PBEsol gives BiTeS(1 1 0) [C2/m] (4.1 Å thick) an average nearest-neighbor distance of 2.661 Å, a distance between the top and bottom atomic planes of the slab of 2.203 Å and a min. internuclear distance of 2.537 Å.
SCAN+rVV10 predicts that PdGa₄Al intermetallic [I4/mcm] has a DOS within ~0.4 eV of EF of 0.216 states/eV per atom.
PBEsol+DMFT gives the niobium vanadium manganese selenide NbVMnSe₄ [P1] a long-time d-shell moment in the paramagnet (maximum over sites) of 3.949 μ_B and a maximum short-time (τ = 0) d-shell moment of 4.049 μ_B.
PET-OMat-S (machine-learned potential) predicts that MgCd2SSe2 [Immm] has a formation energy of -0.73 eV/atom.
r2SCAN gives the (1 0 0) surface plane of zirconium tantalum carbide Zr₃Ta₂C₅ [C2/m] (4.7 Å thick) a surface formation energy of 4.33 J/m^2.
r2SCAN+D3(BJ)+SOC predicts that V_Hg× in mercury oxide HgO [C2/c] (Hg-rich environment, 36 atoms per supercell) (remark: doubtful: it includes the strain energy of another functional's geometry) has a defect formation energy of 2.44 eV.
LDA gives N substituting for O (next to 2 Sb and 1 Sc) in ScSbO4 [C2/c] (1 in 16) (remark: doubtful: it includes the strain energy of another functional's geometry) an energy of substitution of 5.10 eV.
r2SCAN+SOC gives the (1 0 0) surface plane of TiAgAl₂ intermetallic [I4̄m2] (3.9 Å thick) a calculated energy band gap of 0.00 eV.
r2SCAN predicts that Na_Pt (next to 12 Pt) in Pt₇Cu intermetallic [Fm3̄m] (1 out of 28) has a cell length a of 7.814 Å, a ⟨d⟩ from the doped site to its 12 NNs of 2.754 Å and a volumetric strain based on volume per atom of 0.064 %.
WC gives In₂GeS(1 1 0) [I4̄2d] (4.2 Å thick) (remark: doubtful: it includes the strain energy of another functional's geometry) a surface formation energy of 0.41 J/m^2.
BEEF-vdW gives Cᵢ× in NbWCo₆ intermetallic [P6̄m2] (24-atom host supercell, chemical potentials taken from the elemental phases) (remark: doubtful: it includes the strain energy of another functional's geometry) a defect formation energy of 1.26 eV.
r2SCAN gives the (101̄1) surface plane of PtAu₂ intermetallic [P3̄m1] (11.6 Å thick) a surface formation energy of 1.39 J/m^2.
r2SCAN predicts that Ge_Al (site 1 of 3) in Ru₂Ni₃PtAl₆ intermetallic [P4/mmm] (Ge doping level: 16.7%) has a DOS within ~0.4 eV of EF of 0.399 states/eV per atom.
HSE06 predicts that Vac_V× (site 2 of 3) in titanium vanadium carbide Ti₅V₃C₄ [Cm] (36 atoms per supercell) has a DOS within ~0.4 eV of EF of 0.474 states/eV per atom.
HISS gives Zn_Au× (site 2 of 6) in SrAu₁₀Zn₂ intermetallic [P1̄] (26 atoms per supercell) a DOS within ~0.4 eV of EF of 0.233 states/eV per atom.
PBEsol predicts that Ni substituting for V (site 3 of 4) in SrV4O10 [P-1] (1 in 8) (remark: doubtful: the moment doesn't fit the electron count, so bands are partly filled on this k-mesh) has a cell spin magnetic moment of 4.224 μ_B and a largest atomic spin magnetic moment of 1.522 μ_B.
HSE06 predicts that P_Te (next to 4 Cd) in magnesium cadmium telluride MgCd₅Te₆ [P2] (1 out of 12) has a calculated largest energy gap near the Fermi level of 1.769 eV and a calculated E_LUMO − E_HOMO of 0.000 eV.
LDA gives FeCo₄ intermetallic [P3̄m1] a DOS within ~0.4 eV of EF of 1.340 states/eV per atom, a spin polarisation near the Fermi level of -23.10 % and a largest atomic spin magnetic moment of 2.175 μ_B.
HSE06 gives V_In× in SrInBi₂ intermetallic [P4/mmm] (32 atoms per supercell) a DOS within ~0.4 eV of EF of 0.417 states/eV per atom.
PBEsol predicts that the (101̄0) surface plane of niobium germanide Nb₁₀Ge₇ [P3̄1m] (13.4 Å thick) has a work function Φ of 4.64 eV.
sX-LDA predicts that the (112̄0) surface plane of sodium cadmium phosphide NaCd₄P₃ [R3̄m] (4.3 Å thick) has a CBM depth below vacuum of 3.00 eV.
SOGGA predicts that V₁₁Cr intermetallic [Cmmm] has a DOS within ~0.4 eV of EF of 1.550 states/eV per atom.
r2SCAN+D3(BJ) predicts that ZnPSeS₂ [C2/m] has a conduction-band effective mass of 0.27 m_0.
r2SCAN+SOC predicts that Sc_Ti (next to 3 In, 8 Pd and 3 Ti) in Ti₂Pd₃In intermetallic [P3̄m1] (1 out of 12) has a DOS within ~0.4 eV of EF of 0.823 states/eV per atom.